Formula, Space group, Case, Functional, Average outward displacement of the defect's nearest neighbors [Å], max. displacement of host atoms [Å]
Ti5C4O, R-3m, "neutral C vacancy (site 1 of 2), 40-atom cell", r2SCAN, 0.073, 0.091